Simulation summary

Within LAK on r²SCAN geometries, an O atom (neighbours Ga at 1.82 Å (which has 3 O), Ga at 1.83 Å (4 O), In at 2.17 Å (6 O); 2.75 Å from the defect) at an O vacancy (charge +1; the missing O was bonded to 1 Ga and 3 Zn; nearest metals Ga at 1.6 Å, Zn at 2.0 Å, Zn at 2.7 Å, Zn at 2.8 Å and Ga at 3.6 Å) in amorphous InGaZnO₄ (remark: a learned potential made the glass; this form is never the stable one in HSE06) is found to have a spin-up minus spin-down s-electron count in the atomic PAW sphere of 0.004 electrons and a spin-up minus spin-down p occupancy of the atom's PAW sphere of 0.060 electrons.